Simulation summary

Q: What does r2SCAN ΔSCF on r2SCAN+rVV10 geometries give for a surface Zr atom (bonded to 6 O, and to N of the adsorbate; 1.1 Å below the adsorbate-free surface's top heavy atom) beside intact adsorbed aniline on clean monoclinic ZrO2(-111) surface (coverage 0.75 per nm²) (remark: its lab check passed, but had no case like this; less sure for a transition metal in a compound)?
A: The core-level Zr 3d5/2 binding-energy shift (relative to the substrate's own line) is 0.09 eV, the initial-state part of the Zr 3d5/2 shift (relative to the substrate's own line) is 0.10 eV and the final-state (screening) part of the Zr 3d5/2 shift (relative to the substrate's own line) is -0.01 eV.